Calculated properties

Y<sub>9</sub>Sb<sub>7</sub>O<sub>24</sub> [R3m]; r²SCANh; calculated energy band gap 3.86 eV